The $\mathrm{Zn_{i}}$ defect in rhombohedral MoS$_2$ (in the growth that favours it most, with chemical potentials relative to the elements of -0.46 eV for Zn) was studied in r2SCAN+rVV10 with HSE06 band edges (remark: a lower state may be missing; not checked against measurements), where its formation energy with Fermi level at valence band top (charge +2) equals 0.55 eV, its formation energy with Fermi level at valence band top (charge +1) equals 1.25 eV, its formation energy with Fermi level at valence band top (charge 0) equals 2.26 eV and its formation energy with Fermi level in mid gap equals 1.96 eV.
Within HSE06 hybrid DFT, the $\mathrm{Si_{O}}$ defect in monoclinic ZrO$_2$ (on the 4e site with 3 Zr + 1 O neighbours at a mean 2.21 Å, with the pure elements as reservoirs) (remark: not checked against measurements) is found to have a formation energy with Fermi level at valence band top (charge +4) of -5.87 eV, a formation energy with Fermi level at valence band top (charge +2) of 0.99 eV, a formation energy with Fermi level at valence band top (charge 0) of 9.69 eV, a formation energy with Fermi level at valence band top (charge -2) of 18.95 eV, a formation energy with Fermi level at valence band top (charge -3) of 24.11 eV and a formation energy with Fermi level at valence band top (charge -4) of 29.29 eV.
Within r2SCAN+rVV10 with HSE06 band edges + a hydrogenic model with r2SCAN's band mass, Ge on Te's site in trigonal Te in P3121 (in the growth that favours it most, with chemical potentials relative to the elements of -0.13 eV for Ge and 0 eV for Te) (remark: an unsure finite-size correction; not converged with the cell's size; not checked against measurements) is found to have a formation energy with Fermi level at valence band top (charge 0) of 1.37 eV.
Within r2SCAN+rVV10 with HSE06 band edges, the $\mathrm{Ru_{i}}$ defect in rhombohedral Sb$_2$Te$_3$ (in the growth that favours it most, with chemical potentials relative to the elements of -0.92 eV for Ru) (remark: an unsure finite-size correction; a lower state may be missing; not checked against measurements) is found to have a formation energy with Fermi level at valence band top (charge +1) of 2.28 eV, a formation energy with Fermi level at valence band top (charge 0) of 2.49 eV, a formation energy with Fermi level at valence band top (charge -1) of 2.75 eV, a formation energy with Fermi level at valence band top (charge -2) of 2.89 eV and a formation energy with Fermi level in mid gap of 2.46 eV.
Within r2SCAN with HSE06 band edges, interstitial As in wurtzite InN in P63mc (with chemical potentials relative to the elements of -0.78 eV for As) (remark: an unsure finite-size correction; a lower state may be missing; not checked against measurements) is found to have a formation energy with Fermi level at valence band top (charge +3) of 2.10 eV and a formation energy with Fermi level in mid gap of 3.11 eV.
The $\mathrm{N_{O}}$ defect in ordered Hf$_{0.5}$Zr$_{0.5}$O$_2$ in P-1 (an ordered alloy, on the 2i site with 1 Hf + 2 Zr + 1 O neighbours at a mean 2.20 Å, with the pure elements as reservoirs) was studied in HSE06 hybrid DFT (remark: not checked against measurements), where its formation energy with Fermi level at valence band top (charge -1) equals 7.66 eV.
Within r2SCAN with HSE06 band edges + a hydrogenic model with r2SCAN's band mass, the $\mathrm{Nb_{Ti}}$ defect in tetragonal perovskite TiBaO$_3$ (in the growth that favours it most, with chemical potentials relative to the elements of 0 eV for Nb and -1.22 eV for Ti) (remark: the perfect host is probably unstable at 0 K; not checked against measurements) is found to have a formation energy with Fermi level at valence band top (charge 0) of 0.25 eV.
Zn on Si's site in α-Si3N4 in P31c (on the 6c site with 4 N neighbours at a mean 1.73 Å, in the growth that favours it most, with chemical potentials relative to the elements of -0.2 eV for Zn and -1.6 eV for Si) was studied in r2SCAN with HSE06 band edges (remark: not checked against measurements), where its formation energy with Fermi level at valence band top (charge 0) equals 5.11 eV, its formation energy with Fermi level at valence band top (charge -2) equals 8.05 eV and its formation energy with Fermi level in mid gap equals 1.92 eV.
Within HSE06 hybrid DFT, the $\mathrm{In_{Mo}}$ defect in 2H-MoTe$_2$ (with the pure elements as reservoirs) (remark: not converged with the cell's size; a hybrid suits this metal reservoir poorly; not checked against measurements) is found to have a formation energy with Fermi level at valence band top (charge +1) of 2.98 eV.
The $\mathrm{Zn_{As}}$ defect in monoclinic As$_2$Te$_3$ (on the 4i site with 6 Te neighbours at a mean 2.88 Å, in the growth that favours it most, with chemical potentials relative to the elements of -1.07 eV for Zn and -0.02 eV for As) was studied in r2SCAN+rVV10 with HSE06 band edges (remark: not checked against measurements), where its formation energy with Fermi level at valence band top (charge +1) equals 1.02 eV, its formation energy with Fermi level at valence band top (charge -1) equals 1.06 eV and its formation energy with Fermi level in mid gap equals 0.68 eV.
Within r2SCAN+rVV10 with HSE06 band edges, the $\mathrm{Cu_{i}}$ defect in GeAsSe in Pnna (in the growth that favours it most, with chemical potentials relative to the elements of -0.12 eV for Cu) (remark: a lower state may be missing; the defect may not keep this charge in a larger cell; not checked against measurements) is found to have a formation energy with Fermi level at valence band top (charge +3) of 0.24 eV and a formation energy with Fermi level at valence band top (charge +2) of -0.28 eV.
The $\mathrm{Sn_{Al}}$ defect in ordered Sc$_{0.125}$Al$_{0.875}$N in Cm (an ordered alloy, on the 2a site with 4 N neighbours at a mean 1.91 Å, in the growth that favours it most, with chemical potentials relative to the elements of 0 eV for Sn and -2.23 eV for Al) was studied in r2SCAN with HSE06 band edges (remark: the host itself is unstable; the chemical potentials are unsure; not checked against measurements), where its formation energy with Fermi level at valence band top (charge +1) equals -1.04 eV, its formation energy with Fermi level at valence band top (charge 0) equals 3.12 eV, its formation energy with Fermi level at valence band top (charge -1) equals 7.33 eV, its formation energy with Fermi level at valence band top (charge -2) equals 12.54 eV, its formation energy with Fermi level at valence band top (charge -3) equals 18.08 eV and its formation energy with Fermi level in mid gap equals 1.64 eV.
The $\mathrm{C_{i}}$ defect in MgO (in the growth that favours it most, with chemical potentials relative to the elements of 0 eV for C) was studied in r2SCAN with HSE06 band edges (remark: a lower state may be missing; an unsure finite-size correction; not checked against measurements), where its formation energy with Fermi level at valence band top (charge +4) equals -1.59 eV.
Within r2SCAN with HSE06 band edges, the $\mathrm{Sn_{Si}}$ defect in β-MoSi$_2$ in P6$_2$22 (in the growth that favours it most, with chemical potentials relative to the elements of 0 eV for Sn and -0.49 eV for Si) (remark: an unsure finite-size correction; the defect may not keep this charge in a larger cell; not checked against measurements) is found to have a formation energy with Fermi level at valence band top (charge -1) of 2.60 eV and a formation energy with Fermi level at valence band top (charge -2) of 3.51 eV.
The $\mathrm{N_{i}}$ defect in Dy$_2$O$_3$ in Ia-3 (in the growth that favours it most, with chemical potentials relative to the elements of -1.03 eV for N) was studied in r2SCAN with HSE06 band edges (remark: a lower state may be missing; the guest's 4f shell is frozen; not checked against measurements), where its formation energy with Fermi level at valence band top (charge +3) equals 0.46 eV, its formation energy with Fermi level at valence band top (charge +2) equals 1.20 eV, its formation energy with Fermi level at valence band top (charge +1) equals 3.13 eV, its formation energy with Fermi level at valence band top (charge 0) equals 4.94 eV, its formation energy with Fermi level at valence band top (charge -1) equals 7.86 eV and its formation energy with Fermi level at valence band top (charge -2) equals 11.42 eV.
Within HSE06 hybrid DFT, interstitial Mo in InAl7N8 in Cm (an ordered alloy, with the pure elements as reservoirs) (remark: a lower state may be missing; a hybrid suits this metal reservoir poorly; not checked against measurements) is found to have a formation energy with Fermi level at valence band top (charge 0) of 8.76 eV.